compound, space group, case, theory, remark, energy of substitution [eV]
SnAsTe3, -, "Al(As) defect in a sheet, 1 in every 7 substituted", DFT (LDA), doubtful: it includes the strain energy of another functional's geometry, -1.13
In2S3, R-3c, "Cr substituting for In, 1 in 12", N12, -, 0.11